First-principles data

crystal, symmetry, case, functional, enthalpy of dissolution per Na atom [eV], ΔH_sol(Na) at saturation [eV], Na-induced volume change per dopant atom [Å^3], E_bind(Na–vac) [eV]
Sc₂C, "P-3m1, No. 164", Na at infinite dilution, DFT-r2SCAN, 2.24, 2.24, 5.4, 0.53